Calculated properties

half-Heusler LiAlSi, (311) slab, outermost layer Si, subsurface Al and, on the other side, outermost layer Li, subsurface Al
functional: r²SCAN
average surface energy: 1.24 J m⁻²
half the trace of the mean surface stress tensor (tensile positive): 0.8 N/m

CrB-type SrSi, (010) slab, outermost layer Sr, subsurface Si
functional: r²SCAN
work function φ: 1.64 eV

intermetallic YbAu [Pnma], (100) slab, outermost layer Au, subsurface Yb
functional: r²SCAN
tensile surface stress τ averaged over in-plane directions: 0.6 N/m

MoSbOF9 [P21/c], (10-1) slab, outermost layer O, subsurface F, F (out of SbF2), Mo, 2 F, F, F, F, F, O, SbF (out of SbF2), F, SbF2 and Mo, from the bulk band edges
functional: HSE06
ionization potential: 10.92 eV